* potassium metavanadate(1 2 0) (Pbcm, No. 57): r²SCAN+rVV10 E_surf 0.39 J m-2
* MgScS₂(10-17) (R-3m, No. 166): r²SCAN E_surf 0.68 J m-2
* LiCr(SeO₃)₂(10-11) (P3, No. 143): r²SCAN+U (remark: may be polar) E_surf 0.70 J m-2
* Tl₃TaS₂(0001) (P-6m2, No. 187): r²SCAN+rVV10 E_surf 0.32 J m-2
* BaSr3OTe3 (P4/nmm), (110) surface: r²SCAN (remark: perhaps lowered by a distortion) E_surf 0.33 J m-2
* Sc₂WC₃(1 0 -1) (C2/m, No. 12): r²SCAN E_surf 1.39 J m-2
* ErMg₂Hg₃(0001) (P-3m1, No. 164): DFT-LDA E_surf 0.95 J m-2
* L10 PdZn (P4/mmm), (112) surface: r²SCAN E_surf 1.56 J m-2
* Hf₂TiPt₂AuZn₃(0 0 1) (Cmcm, No. 63): GGA-PBEsol E_surf 1.53 J m-2
* Zn3FeSe4 (Pmm2), (110) surface: r²SCAN (remark: perhaps lowered by a distortion) E_surf 0.74 J m-2
* MgGaAlO₄(0 0 1) (Imma, No. 74): r²SCAN E_surf 1.69 J m-2
* BaIn2Se4 (Fddd), (112) surface: r²SCAN (remark: perhaps lowered by a distortion) E_surf 0.35 J m-2
* RaPrCuS₃(1 3 1) (Cmcm, No. 63): r²SCAN+rVV10 E_surf 0.76 J m-2
* CsHgAlSe₃(1 0 1) (C2/c, No. 15): r²SCAN E_surf 0.15 J m-2
* Nb₉Ge₂Sb(02-21) (P-3c1, No. 165): r²SCAN E_surf 2.06 J m-2
* LiLu₂Mg₂AsS₄(3 1 -2) (C2/m, No. 12): r²SCAN E_surf 0.52 J m-2